First-principles data

* dried a-SiO2 substrate with strained Si exposed at the surface and free OH at 1.4 groups/nm², reaction [C6H5N]H* + HfCl4 → [C6H5N]HfCl3* + HCl at a full inhibitor layer of aniline (bound by aniline → C6H6N* + H*; 1.4 per nm²), 1.45 nm² slab cell, gas phase at 10 Pa: transition-state theory on optB88-vdW//r2SCAN+rVV10 (remark: not checked against measurements; from a constrained structure, not a true saddle; one patch of a glass that a learned potential made; the slab has a lower form; with estimated vibrations) log₁₀ of the net reaction rate per surface site (s⁻¹) at 150 °C, side reactions ignored -4.3, log₁₀ of the net reaction rate per surface site (s⁻¹) at 250 °C, side reactions ignored -3.3, log₁₀ of the net reaction rate per surface site (s⁻¹) at 350 °C, side reactions ignored -2.9
* amorphous Al2O3 with 7.2 OH/nm², reaction O-[C3H7Cl2Si]* + MoCl5 → O-MoCl4* + [C3H7Cl2Si]Cl at a full inhibitor layer of trichloro(propyl)silane (bound by Si(nPr)Cl3 + H* → SiC3H7Cl2* + HCl; 2.7 per nm²), less one molecule per cell,, 1.11 nm² slab cell, gas phase at 10 Pa: transition-state theory on optB88-vdW//r2SCAN+rVV10 (remark: not checked against measurements; an unconfirmed saddle; one patch of a glass that a learned potential made; the slab has a lower form; with estimated vibrations) log₁₀ of the net reaction rate per surface site (s⁻¹) at 250 °C, side reactions ignored -3.1, log₁₀ of the net reaction rate per surface site (s⁻¹) at 400 °C, side reactions ignored -2.6, log₁₀ of the net reaction rate per surface site (s⁻¹) at 550 °C, side reactions ignored -2.3